We ran rev-vdW-DF2 on SiH adsorbed on Ru(10-15) and found that its net Bader charge of the adsorbate is 0.21 e, its ΔΦ (after minus before adsorption) at one adsorbate per 1.35 nm² is 0.01 eV and its upper end of the adsorbate's harmonic vibrational spectrum is 1354 1/cm.